Simulation summary

Calculations on the (1 0 0) surface plane of orthorhombic Mg6PtAg5 intermetallic (space group Cmmm) with r2SCAN yield a γ_surf of 0.98 J/m². In the lab, ZnTe (zincblende (B3), F-43m) shows a formation enthalpy of -120 kJ/mol, or -0.624 eV/atom (298 K). Calculations on wurtzite ZnTe (space group P63mc) with r2SCAN yield a formation energy per atom of -0.56 eV atom⁻¹. Calculations on orthorhombic LuMg2Ir intermetallic (space group Cmcm) with r2SCAN yield a D_calc of 8.36 g/cc, an E_compound − E_competing phases of 48 meV/atom, a cohesion energy of 4.23 eV atom⁻¹ and a D(EF) of 0.51 per eV per atom. Calculations on Cd2Nb2O7 (space group Fd-3m) with HSE06 with spin-orbit coupling where it matters, at 300 K yield a HSE06 electron DOS mass of 0.37 m₀.